{"compound": "3R-InSe", "system": "2D form, 1-layer-thick film", "method": "optB88-vdW", "hole eff. mass (directional harmonic avg.) [m_e]": 3.715}
{"compound": "ordered Sn₀.₅Ge₀.₅TiO₄", "space_group": "Pmmm, No. 47", "method": "r²SCAN", "hole eff. mass (directional harmonic avg.) [m_e]": 1.655, "Hill-averaged shear modulus G_H [GPa]": 117.6, "Young's modulus (Voigt–Reuss–Hill average) [GPa]": 301.3, "highest phonon frequency at q = 0 for the cell used in the calculation [cm^-1]": 837.6}
{"compound": "Sb₂SeSI₂", "space_group": "Pmc2₁, No. 26", "method": "PBE+D3(BJ)", "remark": "doubtful", "hole eff. mass (directional harmonic avg.) [m_e]": 0.743}
{"compound": "Mg5HgSTe2Se3", "space_group": "Cm", "method": "GLLB-SC", "hole eff. mass (directional harmonic avg.) [m_e]": 0.597}
{"compound": "MgCd₂Te₃", "space_group": "Cm, No. 8", "method": "PBEsol", "remark": "doubtful: it relaxed to a cell whose proportions differ from the given one's by over 8%", "hole eff. mass (directional harmonic avg.) [m_e]": 0.235}
{"compound": "ordered MgCd₀.₅Zn₀.₅SO", "space_group": "Pm, No. 6", "method": "r²SCAN", "hole eff. mass (directional harmonic avg.) [m_e]": 0.698}
{"compound": "LaYH₆O₆", "space_group": "P6̄, No. 174", "method": "LDA", "hole eff. mass (directional harmonic avg.) [m_e]": 0.970}
{"compound": "Sn2SeS3", "space_group": "P-3m1", "system": "sheet, 2 layers", "method": "LDA", "hole eff. mass (directional harmonic avg.) [m_e]": 0.457}
{"compound": "Na2TaNbO6", "space_group": "C2", "method": "LDA", "hole eff. mass (directional harmonic avg.) [m_e]": 2.401}
{"compound": "BiSb₃S₄Br₄", "space_group": "Pm, No. 6", "method": "PBE+D3", "hole eff. mass (directional harmonic avg.) [m_e]": 0.786}
{"compound": "ordered In₀.₅Ga₀.₅S₀.₅Se₀.₅", "space_group": "R3m, No. 160", "method": "r2SCAN+D3(BJ)", "hole eff. mass (directional harmonic avg.) [m_e]": 0.292}
{"compound": "Ti₂GeO₆", "space_group": "C222, No. 21", "method": "vdW-DF-cx", "hole eff. mass (directional harmonic avg.) [m_e]": 2.232, "highest phonon frequency at q = 0 for the cell used in the calculation [cm^-1]": 991.4}
{"compound": "ordered Ge₁.₅SnSi₀.₅N₄", "space_group": "Pm, No. 6", "method": "vdW-DF-C09", "remark": "doubtful", "hole eff. mass (directional harmonic avg.) [m_e]": 1.618}
{"compound": "In2Ga2AlAs3P2", "space_group": "Cm", "method": "r²SCAN", "hole eff. mass (directional harmonic avg.) [m_e]": 0.185}
{"compound": "ordered AlSb₀.₂₅As₀.₇₅", "space_group": "P4̄3m, No. 215", "method": "r²SCAN", "hole eff. mass (directional harmonic avg.) [m_e]": 0.234, "Hill-averaged shear modulus G_H [GPa]": 41.27, "Young's modulus (Voigt–Reuss–Hill average) [GPa]": 103.5, "highest phonon frequency at q = 0 for the cell used in the calculation [cm^-1]": 393.6, "mixing energy relative to AlAs and AlSb in the F4̄3m structure [meV atom⁻¹]": 32.60, "ν_H": 0.253}
{"compound": "GaAlS₃", "space_group": "R3c, No. 161", "method": "PBE", "hole eff. mass (directional harmonic avg.) [m_e]": 0.632}
{"compound": "LiPSe₂", "space_group": "Cc, No. 9", "method": "r²SCAN", "hole eff. mass (directional harmonic avg.) [m_e]": 0.607}
{"compound": "ordered Mg₀.₁₂₅Cd₀.₁₂₅Zn₀.₇₅O", "space_group": "Cm, No. 8", "method": "PBE", "hole eff. mass (directional harmonic avg.) [m_e]": 0.488}
{"compound": "ordered Ta₀.₂₅Nb₀.₇₅NO", "space_group": "Cm, No. 8", "method": "PBEsol", "remark": "doubtful", "hole eff. mass (directional harmonic avg.) [m_e]": 1.222}
{"compound": "CdTeMoO₆", "space_group": "P4̄2₁m, No. 113", "system": "2D form, 1-layer-thick film", "method": "SCAN", "hole eff. mass (directional harmonic avg.) [m_e]": 3.714}
{"compound": "ordered Sn₀.₂₅Si₀.₇₅O₂", "space_group": "P2, No. 3", "method": "PBEsol", "remark": "doubtful", "hole eff. mass (directional harmonic avg.) [m_e]": 1.377}
{"compound": "ordered SrZr₀.₅Ti₀.₅O₃", "space_group": "P4/m, No. 83", "method": "PBEsol", "hole eff. mass (directional harmonic avg.) [m_e]": 1.233, "Hill-averaged shear modulus G_H [GPa]": 102.3, "Young's modulus (Voigt–Reuss–Hill average) [GPa]": 254.7, "highest phonon frequency at q = 0 for the cell used in the calculation [cm^-1]": 782.0, "ν_H": 0.245, "longitudinal wave velocity of the polycrystalline aggregate [km/s]": 7.552}
{"compound": "Sn₂PtS₃Se₃", "space_group": "Cm, No. 8", "method": "PBE", "hole eff. mass (directional harmonic avg.) [m_e]": 0.708}
{"compound": "Pb₄SnSeS₄", "space_group": "Imm2, No. 44", "method": "PBE", "remark": "doubtful: the gap is so narrow that the bands may be inverted", "hole eff. mass (directional harmonic avg.) [m_e]": 0.109}